Simulation summary

| formula | system | theory | remark | average O 1s binding energy shift of 63 sites with respect to the O average in the defect-free film [eV] | O 1s BE shift vs. the defect-free film's O mean (lowest of 63 sites) [eV] | shift in O 1s core-electron binding energy (ΔCEBE) from the O average of the film without defects, maximum of 63 sites [eV] | O 1s ⟨ΔE_b⟩ over the 4 sites with bonds to 2 Ga (zero at the mean O binding energy of the film without defects) [eV] | average O 1s BE shift for the 3 sites with 2 Ga and 1 Zn nearest neighbors (vs. the O mean in the defect-free film) [eV] | average O 1s BE shift for the 7 sites with 1 Ga and 1 Zn nearest neighbors (vs. the O mean in the defect-free film) [eV] |
|---|---|---|---|---|---|---|---|---|---|
| non-crystalline InGaZnO4 | hydroxyl's O at interstitial H (charge -1; with two electrons trapped on metals) | r²SCAN ΔSCF | a learned potential made the glass; without the cell's charged background, about 0.2 eV higher per unit of positive charge; some sites may ionize in a larger cell; some sites aren't minima in HSE06; most sites include a lasting rearrangement of the glass; most sites are probably less stable than at charge +1 | 1.09 | 0.00 | 2.18 | 1.46 | 1.04 | 0.83 |